Computed values

[r2SCAN+rVV10] CsK2ScCl6 in R3: E_hull = 69 meV atom⁻¹, energy of cohesion = 3.86 eV atom⁻¹, mass per unit volume = 2.36 g/cm^3
[r2SCAN+rVV10] La8As3TeSe4 in R-3m: bare intraband plasma frequency ħω_p = 3.48 eV, minimum unscreened plasma energy over polarizations = 3.35 eV, lowest plasmon energy = 1.58 eV, energy width of the transparent range above the plasmon = 0.03 eV, αs (opaque sample) = 56 %, visible light transmittance of a 10 nm film = 70 %